Task: estimate the PBEsol result for Sc2S (space group P4/nmm, No. 129) (remark: without LO-TO splitting).
Answer: highest Γ-point phonon frequency 370 cm⁻¹

Q: What does PET-OMAD-S (machine-learned potential) give for MgTiN2 (space group Pmmn, No. 59) (remark: without LO-TO splitting)?
A: The highest Γ-point phonon frequency is 864 cm⁻¹.

Q: What does PET-MAD-S 1.6 (machine-learned potential) give for TaCu3 (space group Fm-3m, No. 225) (remark: without LO-TO splitting)?
A: The highest Γ-point phonon frequency is 225 cm⁻¹.

Task: estimate the MACE-MPA-0 (machine-learned potential) result for YRuO3 (space group Pnma) (+2.4% biaxial strain in the (010) plane) (remark: without LO-TO splitting).
Answer: highest Γ-point phonon frequency 535 cm⁻¹

Q: What does LDA give for hexagonal close-packed titanium (uniaxial strain ε = -1% along [11-20]) (remark: without LO-TO splitting)?
A: The highest Γ-point phonon frequency is 208 cm⁻¹.

Q: What does HSE06 give for GdAlO3 (space group R-3c) (remark: without LO-TO splitting)?
A: The highest Γ-point phonon frequency is 779 cm⁻¹.

Q: What does MACE-MPA-0 (machine-learned potential) give for LiZn2AlO4 (space group I-42m, No. 121) (remark: without LO-TO splitting)?
A: The highest Γ-point phonon frequency is 664 cm⁻¹.

Q: What does r²SCAN give for YScIn2N4 (space group P4/mmm, No. 123) (+3.6% (001) biaxial strain, out-of-plane dimension fixed) (remark: without LO-TO splitting)?
A: The highest Γ-point phonon frequency is 499 cm⁻¹.

Task: estimate the HSE06+D3(BJ) result for SbN9 (space group R-3, No. 148) (at a pressure of 6 GPa) (remark: without LO-TO splitting).
Answer: highest Γ-point phonon frequency 2307 cm⁻¹

Task: estimate the PET-OMat-S+D3(BJ) (machine-learned potential) result for InGaS2 (space group R3m, No. 160) (uniaxial [0001] strain of +1%, laterally clamped) (remark: without LO-TO splitting).
Answer: highest Γ-point phonon frequency 330 cm⁻¹

Q: What does r²SCAN give for K3LuTa2O8 (space group P-3m1, No. 164) (with the lattice vectors of K3LuV2O8) (remark: without LO-TO splitting)?
A: The highest Γ-point phonon frequency is 953 cm⁻¹.

Task: estimate the SevenNet-l3i5 (machine-learned potential) result for FeCo3 (space group R-3m) (remark: without LO-TO splitting).
Answer: highest Γ-point phonon frequency 421 cm⁻¹